Computed values

With HSE06, we obtain for a defect pair of a silicon monovacancy and interstitial hydrogen in zinc blende SiGe (an ordered alloy, charge 0, spin 1/2, about Cs symmetry, nucleus: Ge with 3 Si at 2.40 to 2.50 Å and 1 H at 2.75 Å, 3.71 Å from the atom with the most spin, mean of 2 alike) (remark: rough, as it's sensitive to the k-mesh; the isotropic part lacks core polarization) an isotropic ⁷³Ge hyperfine constant of -22.5 MHz and an anisotropic ⁷³Ge hyperfine coupling constant b (A∥ = a + 2b) of -1.34 MHz.